Q: What does DFT (r2SCAN) give for PrAlSi2 (P-3m1, #164)?
A: The average interband ε₂ between 800 and 2500 nm is 21.

Task: estimate the DFT (r2SCAN) result for Y2CuAu3Ge4 (P-4m2, #115).
Answer: Re(ε) at 633 nm 0.15 and imaginary dielectric function ε2(633 nm) 23

Q: What does r²SCAN+rVV10 shifted to the HSE06 gap give for MgCd5P2Cl6 (P-3m1)?
A: The direct optical absorption onset E_onset at 1 μm⁻¹ is 3.39 eV, the calculated E_onset − Eg is 0.16 eV, the direct optical absorption onset E_onset at 10 μm⁻¹ is 4.35 eV, the direct optical absorption coefficient α at λ = 589 nm is 0.00 per μm and the ideal PCE at 0.5 μm absorber thickness (direct transitions only) is 1.6 %.

Task: estimate the hybrid DFT (HSE06) result for ZnScMo3O8 (Cc).
Answer: calculated minimum direct band gap 1.61 eV

Q: What does DFT (r2SCAN) give for La4PtSn3 (Pmm2, #25)?
A: The net spin magnetic moment including spin–orbit interaction is 0.50 μB per formula unit.

Q: What does r²SCAN+rVV10 give for KSbSe2 (P-1, #2)?
A: The energy above the convex hull is 0.0 meV atom⁻¹, the cohesive energy is 3.09 eV/atom, the mass per unit volume is 4.38 g/cm^3 and the ΔHf (incl. SOC) is -0.810 eV/atom.

Q: What does r²SCAN+rVV10 give for Cs2LiScBi2 (Ibam, #72)?
A: The main component Vzz of the EFG tensor at Bi is 22.6 ×10²¹ V/m², the quadrupole asymmetry parameter for bismuth is 0.23, the size of the Bi NMR quadrupolar coupling CQ is 231 MHz and the position of the highest-frequency peak in the bismuth NQR spectrum is 38.3 MHz.

Q: What does r²SCAN+U+rVV10 give for NaAgCoBr4 (I-4, #82)?
A: The μ_Co is 2.61 μ_B and the μ_Br is 0.04 μ_B.

Q: What does r²SCAN+rVV10 give for C14H8ClCrHgNO3 (P2_1, #4)?
A: The size of the Cr NMR quadrupolar coupling CQ is 12.8 MHz, the position of the highest-frequency peak in the chromium NQR spectrum is 6.42 MHz, the main component Vzz of the EFG tensor at Cl is 18.8 ×10²¹ V/m², the quadrupole asymmetry parameter for chlorine is 0.10, the size of the Cl NMR quadrupolar coupling CQ is 37.2 MHz and the position of the highest-frequency peak in the chlorine NQR spectrum is 18.6 MHz.

Q: What does DFT (r2SCAN) give for La2Al3 (Fdd2)?
A: The imaginary dielectric function ε2 (interband only) at 0.5 eV is 66, the imaginary dielectric function ε2 (interband only) at 0.75 eV is 41, the imaginary dielectric function ε2 (interband only) at 1 eV is 33, the imaginary dielectric function ε2 (interband only) at 1.25 eV is 33, the imaginary dielectric function ε2 (interband only) at 1.5 eV is 32 and the imaginary dielectric function ε2 (interband only) at 2 eV is 24.

Task: estimate the DFT (r2SCAN) result for BaIn (Cmcm, #63).
Answer: imaginary dielectric function ε2 (interband only) at 3 eV 12 and imaginary dielectric function ε2 (interband only) at 5 eV 3.0

Q: What does DFT (r2SCAN) give for La8Ni2Ru (C2/m, #12)?
A: The n(Ru 4d) per atom summed over filled states is 7.3 and the Ru 4d-band center vs. EF (occupied states) is -2.41 eV.